Calculated properties

One Kr atom in Al2O3 in the amorphous state (at one cell's bottleneck, in a ring of 5 Al and 5 O atoms, centred 1.56 Å from the nearest atom of the undisturbed glass, closest contact Kr to O 2.46 Å) was studied in r2SCAN+rVV10 (remark: not checked against measurements; a learned potential made the glass; bonds of the glass change; one of the path's saddles is unconfirmed, so the barrier may be too low; a lower path may be missing; the top is approximate, as no saddle converged), where its permeation barrier (highest point on the lowest-barrier path through the glass, relative to the free gas) equals 6.41 eV, its ETS − E_min for diffusion (TS: highest point of the easiest path through the glass, min: lowest-energy site) equals 5.15 eV and its ZPE correction to the permeation barrier equals 0.03 eV. Within harmonic transition-state theory on rev-vdW-DF2, the splitting of surface-bound CH3C(O)CHC(CH2)O into surface-bound CH3CCHC(CH2)O and O on the Co/Si-terminated (100) face of CoSi already carrying 15.4 adsorbed silicon atoms per square nanometer (1.17 nm² cell) (remark: this method missed its lab check on clean surfaces' barriers; the surface itself rearranges; the layer rearranges into a higher form than its reference, and a lower one may exist) is found to have a log10 of the site-normalized backward rate constant in s⁻¹ at unit coverages, 300 °C of -0.9. Within TASK on r2SCAN+rVV10 geometries, 2H-WS2 (P63/mmc) with Nb on 2% of the W sites (3.7×10²⁰ cm⁻³) (bulk layered crystal, periodic array of neutral dopants, at the undoped r2SCAN+rVV10 lattice, no spin-orbit coupling) (remark: not checked against measurements) is found to have a calculated band gap of the pristine host of 1.374 eV. The reaction O-H* + Ru(tmm)(CO)3 → O-Ru(CO)3(tmm·H)* (Ru(tmm)(CO)3 = tricarbonyl(trimethylenemethane)ruthenium) at a full inhibitor layer of 3-hexyne (bound by hexyne + H* → C6H11*; 2.5 per nm²) on amorphous HfO2 with 6.7 OH/nm² (1.19 nm² cell, gas at 10 Pa) was studied in transition-state theory on HSE06-D3(BJ)//r2SCAN+rVV10 (remark: not checked against measurements; one patch of a glass that a learned potential made; the product can fall back, so it assumes a further step that takes 1 s; with estimated vibrations), where its base-10 logarithm of the per-site net rate in s⁻¹ at 150 °C, assuming no competing reactions equals -29.7, its base-10 logarithm of the per-site net rate in s⁻¹ at 250 °C, assuming no competing reactions equals -25.1 and its base-10 logarithm of the per-site net rate in s⁻¹ at 350 °C, assuming no competing reactions equals -23.3. Within transition-state theory on r2SCAN+rVV10, the reaction SiH3CH3(g) → SiH2CH3* + H* (dissociative adsorption) at two neighbouring rebonded atoms at a step's foot (bare Si and bare Si) on otherwise H-saturated Si(001)(2×1) containing rebonded SB steps (4.73 nm² cell) (remark: this method missed its lab check on barriers; the saddle may be that of another motion) is found to have a log10 of the rate in s⁻¹ per unoccupied site for gas-phase reactant at 1 Torr crossing the barrier at 400 °C of 3.4, a log10 of the rate in s⁻¹ per unoccupied site for gas-phase reactant at 1 Torr crossing the barrier at 600 °C of 3.1, a log10 of the rate in s⁻¹ per unoccupied site for gas-phase reactant at 1 Torr crossing the barrier at 800 °C of 3.0, a log10 of the rate in s⁻¹ per unoccupied site for gas-phase reactant at 1 Torr crossing the barrier at 1000 °C of 3.0, a log₁₀ of the first-order rate constant for reaction from the adsorbed state, in s⁻¹, at 400 °C of 11.7 and a log₁₀ of the first-order rate constant for reaction from the adsorbed state, in s⁻¹, at 600 °C of 11.8. the gas-phase ligand exchange B(CH3)3 + SiH2Cl2 → BCl(CH3)2 + SiH2ClCH3 was studied in transition-state theory with Eckart tunneling on PBE0-D3(BJ)//ωB97X-D3(BJ) (remark: not checked against measurements), where its common logarithm of the high-pressure limiting rate coefficient in cm³ molecule⁻¹ s⁻¹ at 100 °C equals -37.3, its common logarithm of the high-pressure limiting rate coefficient in cm³ molecule⁻¹ s⁻¹ at 200 °C equals -32.6, its common logarithm of the high-pressure limiting rate coefficient in cm³ molecule⁻¹ s⁻¹ at 300 °C equals -29.5 and its common logarithm of the high-pressure limiting rate coefficient in cm³ molecule⁻¹ s⁻¹ at 400 °C equals -27.3. Within r2SCAN+rVV10, a full inhibitor layer of butylphosphonic acid (bound by BuPO3H2 → PC4H10O3* + ½ H2) on clean Pt(111) (1.67 nm² cell, 4.8 molecules per nm²) (remark: this method missed its lab check on layers' densities and losses; the full layer is bonded otherwise than a lone molecule) is found to have a reaction energy per molecule, averaged over the layer of -1.19 eV and a reaction energy of putting back the most weakly held molecule of -1.61 eV. the reaction MoF* → Mo* + F* on Mo(110) precovered with 10.7 F per nm² (1.12 nm² cell) was studied in rev-vdW-DF2 (remark: the layer has a lower arrangement that the search missed; the saddle has no imaginary mode on a rigid slab; the layer rearranges into a higher form than its reference, and a lower one may exist), where its Mo–F distance in the transition state, breaking bond equals 2.21 Å, its net charge on the adsorbate at the saddle point (Bader partitioning) equals -0.37 e and its ΔE_ZPE‡ for the forward reaction equals -0.01 eV. the splitting of the B–O bond of B(OH)2-OSi(OH)3 (a molecular model of borosilicate glass) on reaction with HCl in water (3 further explicit waters, etchant at 1 mol/L, its parts already together, associative path) was studied in ωB97M-V/SMD//B3LYP-D4 (remark: this method missed its lab check; in ωB97M-V/SMD it lies below a neighboring minimum, so is no barrier from that side), where its free energy of the hydrogen-transfer transition state TS2 with respect to the isolated reactants at 25 °C equals 76.6 kJ mol⁻¹. the gas-phase reaction MoOCl4 + SiH4 → Mo(O)HCl3 + SiH3Cl was studied in ωB97M-V//PBE0-D3(BJ) (remark: not checked against measurements), where its ΔrH(298 K) equals -41.2 kJ mol⁻¹, its free energy change ΔG for the reaction at 298 K, 1 bar equals -51 kJ mol⁻¹, its free energy change ΔG for the reaction at 500 K, 1 bar equals -57 kJ mol⁻¹ and its free energy change ΔG for the reaction at 700 K, 1 bar equals -64 kJ mol⁻¹. Within ωB97M-V//r2SCAN+rVV10, BuSH adsorbed on α-quartz SiO2(0001) with 9.7 geminal silanols per nm² (coverage 0.70 per nm², intact) (remark: the same calculation in r2SCAN+rVV10 missed its lab check) is found to have an electronic adsorption energy ΔE_ads, exothermic negative of -0.46 eV. H abstraction from SiH4* forming SiH3* and H* on Ru(0001) functionalized with 2.5 acac per nm² (1.59 nm² cell, acac: acetylacetonate) was studied in harmonic transition-state theory on rev-vdW-DF2 (remark: this method missed its lab check on clean surfaces' barriers; may be too fast, as any rise to the separated fragments isn't counted), where its log10 of the site-normalized backward rate constant in s⁻¹ at unit coverages, 300 °C equals 7.5.